Simulation summary

- In5AlN4P2 (space group Cm): DFT-PBE average bond length from P to its 4 closest atoms 2.483 angstrom